PBEsol+D3(BJ) run on Ga4InP4Sb [Cm, No. 8] (remark: doubtful: it includes the strain energy of another functional's geometry) finished: formation energy referenced to the Cm phases of In5P4Sb and Ga5P4Sb = 6.530 meV per atom